Computed values

Task: estimate the DFT (PBEsol) result for Al2SnTe (aluminum tin telluride) (I-42d) (remark: without LO-TO splitting).
Answer: ω_max(Γ) 334 1/cm